Calculated properties

layered hexagonal (held flat) GaN with Sr on 4.17% of the cation sites and Hf on 4.17% of the cation sites, stress-free, one quasi-random Ga44Sr2Hf2N48 cell; r2SCAN+rVV10 (remark: not checked against measurements); E − E$_{wz}$ 430.0 meV per formula unit
NaCl-type Al$_{0.67}$Sc$_{0.33}$N with 8.33% Zn and 8.33% Hf substitution on the cation sublattice, unstressed, disorder represented by a single Al$_{24}$Sc$_{16}$Hf$_{4}$Zn$_{4}$N$_{48}$ quasirandom cell; LDA (remark: the same calculation in r2SCAN+rVV10 missed its lab check); E − E$_{wz}$ -29.2 meV per formula unit